Computed values

Au2N2C2SO [Pm, monoclinic] / rVV10 (remark: doubtful) / harmonic average of the effective mass of holes over crystal directions: 0.989 m₀
KSbS2 [P-3m1, trigonal] / DFT-r2SCAN / harmonic average of the effective mass of holes over crystal directions: 0.953 m₀